Task: estimate the r2SCAN+rVV10 result for orthorhombic CsCuGd₂S₄ [Cmcm].
Answer: VB1–VB2 splitting in the spin channel of the VBM 0.00 eV

Q: What does r2SCAN+rVV10 give for monoclinic C₄H₁₄CuK₂N₆O₈ [P2₁/c]?
A: The VB1–VB2 splitting in the spin channel of the VBM is 0.00 eV and the energy spacing ΔE between the α- and β-spin valence-band tops is 0.82 eV.

Q: What does DFT (r2SCAN) give for rhombohedral HfN₈Na₄U₃ [R3̄m]?
A: The VB1–VB2 splitting in the spin channel of the VBM is 0.00 eV.

Task: estimate the r2SCAN+U result for triclinic Mn₂NbO₁₂V₃ [P1].
Answer: VB1–VB2 splitting in the spin channel of the VBM 0.09 eV

Task: estimate the DFT (r2SCAN) result for monoclinic CuF₂MoO₃ [P2₁/m].
Answer: VB1–VB2 splitting in the spin channel of the VBM 0.00 eV

Q: What does r2SCAN+U+rVV10 give for trigonal ordered MnI₀.₅Br₁.₅ [P3̄m1]?
A: The VB1–VB2 splitting in the spin channel of the VBM is 0.00 eV.

Q: What does r2SCAN+rVV10 give for AgTiF6 [C2/m]?
A: The VB1–VB2 splitting in the spin channel of the VBM is 0.15 eV.

Task: estimate the r2SCAN+rVV10 result for monoclinic AgBr₈K₃Tl₃ [C2/m].
Answer: VB1–VB2 splitting in the spin channel of the VBM 0.03 eV

Task: estimate the r2SCAN+U result for RbFeRu2O8 [C2/m].
Answer: VB1–VB2 splitting in the spin channel of the VBM 0.38 eV

Q: What does r2SCAN+U+rVV10 give for monoclinic Cl₅CoKMg [C2/c]?
A: The VB1–VB2 splitting in the spin channel of the VBM is 0.00 eV.

Q: What does DFT (r2SCAN) give for GdPS4 [I41/acd]?
A: The VB1–VB2 splitting in the spin channel of the VBM is 0.00 eV.

Task: estimate the r2SCAN+U result for orthorhombic RbFeCl₃·2H₂O [Pcca].
Answer: VB1–VB2 splitting in the spin channel of the VBM 0.00 eV

Task: estimate the DFT (r2SCAN) result for monoclinic BaO₉Pu₂Rb₃ [Cm].
Answer: VB1–VB2 splitting in the spin channel of the VBM 0.80 eV

Q: What does r2SCAN+U give for rhombohedral NiO₁₃Te₆ [R3̄]?
A: The VB1–VB2 splitting in the spin channel of the VBM is 0.00 eV.

Task: estimate the DFT (r2SCAN) result for orthorhombic Ag₃F₆Na [Amm2].
Answer: VB1–VB2 splitting in the spin channel of the VBM 0.04 eV

Task: estimate the r2SCAN+rVV10 result for orthorhombic Se₅Sm₂U [Pnma].
Answer: VB1–VB2 splitting in the spin channel of the VBM 0.24 eV

Task: estimate the r2SCAN+rVV10 result for HgNpSnI6 [P312].
Answer: VB1–VB2 splitting in the spin channel of the VBM 0.19 eV

Task: estimate the r2SCAN+rVV10 result for monoclinic Ag₂Cl₈NaSn [P2/m].
Answer: VB1–VB2 splitting in the spin channel of the VBM 0.06 eV

Q: What does DFT (r2SCAN) give for monoclinic AgO₅PbPu [C2/c]?
A: The VB1–VB2 splitting in the spin channel of the VBM is 0.24 eV.

Q: What does DFT (r2SCAN) give for monoclinic CaIrO₆Y₂ [P2₁/c]?
A: The VB1–VB2 splitting in the spin channel of the VBM is 0.04 eV.

Q: What does r2SCAN+rVV10 give for orthorhombic Ba₂LaMnTe₅ [Cmc2₁]?
A: The VB1–VB2 splitting in the spin channel of the VBM is 0.00 eV.

Q: What does r2SCAN+rVV10 give for orthorhombic BaMnSe₄Sn [Fdd2]?
A: The VB1–VB2 splitting in the spin channel of the VBM is 0.00 eV.

Task: estimate the r2SCAN+U+rVV10 result for monoclinic molybdenum oxytrichloride [P2₁/c].
Answer: VB1–VB2 splitting in the spin channel of the VBM 0.13 eV

Q: What does r2SCAN+U give for Mn5(SO4)(OH)8 [P-1]?
A: The VB1–VB2 splitting in the spin channel of the VBM is 0.03 eV.

Q: What does DFT (r2SCAN) give for monoclinic Ag₂CoS₆Ti₂ [C2/m]?
A: The VB1–VB2 splitting in the spin channel of the VBM is 0.26 eV.

Q: What does r2SCAN+U give for rhombohedral Cr₃NiO₆ [R3]?
A: The VB1–VB2 splitting in the spin channel of the VBM is 0.00 eV.

Q: What does r2SCAN+U give for monoclinic chromium tantalate [P2₁/c]?
A: The VB1–VB2 splitting in the spin channel of the VBM is 0.18 eV.

Task: estimate the r2SCAN+rVV10 result for trigonal Cl₇TeZr₃ [P3m1].
Answer: VB1–VB2 splitting in the spin channel of the VBM 0.00 eV

Q: What does r2SCAN+rVV10 give for K3Sc2TiTe6 [C2/m]?
A: The VB1–VB2 splitting in the spin channel of the VBM is 0.11 eV.

Task: estimate the DFT (r2SCAN) result for trigonal BiNp₂O₉Rb₃ [P3̄m1].
Answer: VB1–VB2 splitting in the spin channel of the VBM 0.13 eV

Task: estimate the DFT (r2SCAN) result for orthorhombic BiIn₂IrO₈ [Cmmm].
Answer: VB1–VB2 splitting in the spin channel of the VBM 0.23 eV

Q: What does DFT (r2SCAN) give for rhombohedral Ba₂Cu₂O₆Pt [R3̄m]?
A: The VB1–VB2 splitting in the spin channel of the VBM is 0.08 eV.